Simulation summary

## ditantalum carbide (Ta₂C) in P3̄m1, no. 164, La diffusing by the vacancy mechanism, substituting for Ta, as a complex with a vacant Ta site
r2SCAN meta-GGA results
remark: this method missed its lab check
activation energy for diffusion with a frozen-in vacancy concentration: 2.06 eV

## RuTi in Pm-3m, Zr migration by the vacancy mechanism, on Ti's site, paired with a vacancy of Ti
optB86b-vdW on r2SCAN geometries results
remark: the same calculation in r2SCAN missed its lab check; an upper bound
activation energy for diffusion with a frozen-in vacancy concentration: 2.42 eV

## RhSi in Pnma, Cu migration by the vacancy mechanism, on Si's site, paired with a vacancy of Si, axes b < a < c
optB86b-vdW on r2SCAN geometries results
remark: the same calculation in r2SCAN missed its lab check
activation energy for diffusion with a frozen-in vacancy concentration: 0.35 eV

## Ti2CN in I41/amd, Mg migration by the vacancy mechanism, an ordered alloy, on Ti's site, paired with a vacancy of Ti
PBEsol on r2SCAN geometries results
remark: the same calculation in r2SCAN missed its lab check
activation energy for diffusion with a frozen-in vacancy concentration: 4.57 eV

## AlMo₃ in Pm3̄n, no. 223, Os diffusing by the vacancy mechanism, substituting for Mo, as a complex with a vacant Mo site
optB86b-vdW on r2SCAN geometries results
remark: the same calculation in r2SCAN missed its lab check; an upper bound
activation energy for diffusion with a frozen-in vacancy concentration: 3.00 eV

## AlTi₂N in P6₃/mmc, no. 194, Sn diffusing by the vacancy mechanism, substituting for Al, as a complex with a vacant Al site
r2SCAN meta-GGA results
remark: this method missed its lab check
activation energy for diffusion with a frozen-in vacancy concentration: 0.49 eV

## CuAl2 in I4/mcm, Nb migration by the vacancy mechanism, on Al's site, paired with a vacancy of Al
RPBE on r2SCAN geometries results
remark: the same calculation in r2SCAN missed its lab check
activation energy for diffusion with a frozen-in vacancy concentration: 0.70 eV

## Al₃Ni₂ in P3̄m1, no. 164, Si diffusing by the vacancy mechanism, substituting for Ni, as a complex with a vacant Ni site
r2SCAN meta-GGA results
remark: this method missed its lab check; the whole cell distorts, so it may depend on the cell's size; an upper bound
activation energy for diffusion with a frozen-in vacancy concentration: 2.78 eV

## vanadium(III) nitride (VN) in P6̄m2, no. 187, Na diffusing by the vacancy mechanism, V-site substitutional–vacancy pair, vacancy also on the V site
r2SCAN meta-GGA results
remark: this method missed its lab check; a structure wasn't relaxed in its final electronic state
activation energy for diffusion with a frozen-in vacancy concentration: 2.00 eV

## Ta2N in P-31m, K migration by the vacancy mechanism, on Ta's site, paired with a vacancy of Ta
RPBE on r2SCAN geometries results
remark: the same calculation in r2SCAN missed its lab check
activation energy for diffusion with a frozen-in vacancy concentration: 3.36 eV

## trinickel silicide (Ni₃Si) in Pm3̄m, no. 221, Ru diffusing by the vacancy mechanism, substituting for Ni, as a complex with a vacant Ni site
RPBE on r2SCAN geometries results
remark: the same calculation in r2SCAN missed its lab check; an upper bound
activation energy for diffusion with a frozen-in vacancy concentration: 0.93 eV

## titanium monosilicide (TiSi) in Pnma, no. 62, Mg diffusing by the vacancy mechanism, Si-site substitution plus Si vacancy, b < c < a cell convention
RPBE on r2SCAN geometries results
remark: the same calculation in r2SCAN missed its lab check; an upper bound
activation energy for diffusion with a frozen-in vacancy concentration: 2.70 eV

## nickel monoaluminide (NiAl) in Pm3̄m, no. 221, Be diffusing by the vacancy mechanism, substituting for Ni, as a complex with a vacant Ni site
optB86b-vdW on r2SCAN geometries results
remark: the same calculation in r2SCAN missed its lab check; an upper bound
activation energy for diffusion with a frozen-in vacancy concentration: 2.27 eV

## hafnium(IV) carbide (HfC) in Fm3̄m, no. 225, Sb diffusing by the vacancy mechanism, substituting for Hf, as a complex with a vacant Hf site
optB86b-vdW on r2SCAN geometries results
remark: the same calculation in r2SCAN missed its lab check; a lower path may be missing
activation energy for diffusion with a frozen-in vacancy concentration: 3.15 eV

## tantalum(III) nitride (TaN) in P6̄2m, no. 189, Ga diffusing by the vacancy mechanism, substituting for Ta, as a complex with a vacant Ta site
r2SCAN meta-GGA results
remark: this method missed its lab check; may not be converged with the cell's size
activation energy for diffusion with a frozen-in vacancy concentration: 4.54 eV

## iridium monosilicide (IrSi) in Pnma, no. 62, Sb diffusing by the vacancy mechanism, replacing silicon, paired with a silicon vacancy, b the shortest and c the longest axis
RPBE on r2SCAN geometries results
remark: the same calculation in r2SCAN missed its lab check; an upper bound
activation energy for diffusion with a frozen-in vacancy concentration: 0.96 eV